With r2SCAN with HSE06 band edges, we obtain for an Al3Zr/a-ZrO2 gate stack (remark: a learned potential made the glass; doubtful) a hole injection barrier of 4.176 eV.